A Zr atom (bonded to 3 N and 2 C, and to 2 O of the surface) of intact adsorbed ZrCp(NMe2)3 on ZrO2(-111) (monoclinic, hydroxylated, bridging OH at 4.5 nm⁻²) (surface coverage 0.75 nm⁻²) was studied in PBEsol ΔSCF on r²SCAN+rVV10 geometries (remark: its lab check passed, but had no case like this; partly dissociated, with a bond stretched by over 18%; a bond of the surface opens; less sure for a transition metal in a compound), where its E_B(Zr 3d5/2) − E_B(substrate Zr 3d5/2) equals -0.41 eV.
One triplet O2 molecule in a-Hf2Si2O5N2 (at one cell's bottleneck, in a ring of 6 Si, 4 N and 2 O atoms, centred 2.14 Å from the nearest atom of the undisturbed glass, closest contact O to O 2.30 Å) was studied in r²SCAN+rVV10 (remark: not checked against measurements; a learned potential made the glass; the search can miss sites where the gas takes an electron or reacts; for the intact gas, which may also react with the glass), where its permeation energy barrier ΔE_perm (top of the easiest pathway through the glass, with the free gas as zero) equals 1.79 eV, its diffusion activation energy E_D (maximum along the most favourable pathway through the glass, measured from the most stable site) equals 1.78 eV and its ΔZPE (permeation barrier) equals 0.06 eV.
Within PBE0-D3(BJ)/SMD//B3LYP-D4 with no outer waters, the aqueous conversion of [Bi(C5H7O2)(OH)(H2O)2]⁺ (roughly square pyramidal, singlet, ligand bound by 2 carbonyl O) to [Bi(C5H7O2)(OH)(H2O)3]⁺ (pentagonal pyramidal, singlet, ligand bound by 2 carbonyl O) (balanced by liquid water; ligand, in any protonation state: acetylacetonate) (remark: not checked against measurements) is found to have a ΔG° at 25 °C of 4.2 kJ/mol.
Within r²SCAN+rVV10, InMe3 adsorbed on β-Si3N4(0001) with 6.0 Si-H and 6.0 NH per nm² (coverage 0.67 per nm², intact) (remark: not checked against measurements) is found to have an adsorption energy E_ads (negative = exothermic) of -0.85 eV.
adsorbed Al(Me-amd)(CH3)2 on the aluminum-terminated (100) face of NiAl (Me-amd: N,N'-dimethylacetamidinate) was studied in optB88-vdW//rev-vdW-DF2 (remark: the same calculation in rev-vdW-DF2 missed its lab check; some starts fell apart, so it may be short-lived), where its E_ads (negative if bound) equals -3.16 eV and its energy of formation from Al(s), CH4(g), NH3(g) and H2(g) equals 1.13 eV.
Within r2SCAN meta-GGA, a Zn atom (bonded to 4 O; 3.51 Å from the defect) at an O vacancy with one H 2.2 Å away (charge -1; as H on metal; the missing O was bonded to 2 Ga and 1 Zn; the metals nearest to the vacant site are Ga at 1.6 Å, Ga at 1.6 Å, Zn at 2.1 Å, Ga at 3.2 Å and Zn at 3.4 Å) in amorphous InGaZnO4 (cooled at 3 K/ps) (remark: not checked against measurements; a learned potential made the glass; metals trap two of the electrons, and in HSE06 such forms are almost never as stable as charge +1; without the cell's charged background, about 0.2 eV higher per unit of positive charge; with the core hole its sign may differ) is found to have an initial-state zinc 1s core-electron binding energy minus its mean value in the film without defects of -0.09 eV and an initial-state contribution to the Zn 1s binding energy shift, referenced to the same atom with no defect present of -0.08 eV.
A Hf–vacancy defect pair (Hf_Ga–Va_O) in β-gallium oxide (with the Ga site 6-coordinated by O (⟨d⟩ = 2.00 Å) and the O site 3-coordinated by Ga (⟨d⟩ = 1.87 Å), net spin moment 1 μ_B at q = +2, 0 μ_B at q = +1, q = +2 metastable) was studied in r2SCAN meta-GGA (remark: one charge is never the lowest (negative U); the pair isn't bound at some charges; this method missed its lab check), where its (2+/+) charge transition level above the VBM equals 0.67 eV and its (2+/+) charge transition level below the CBM equals 2.35 eV.
Within DFT (PBEsol), the band of the Si-O stretch of OH bonded to Si (mixed with the bend of OH bonded to Si; motion of the slab's own bonds; 6 modes per cell) at the reacting site before the step O-H* + SiMe3(OMe) → O-SiMe2(OMe)* + CH4 on α-cristobalite SiO2(101) with 4.9 single silanols per nm² (1.6 nm² cell) is found to have a mean bond length ⟨r⟩ of the stretching bonds of 1.641 Å.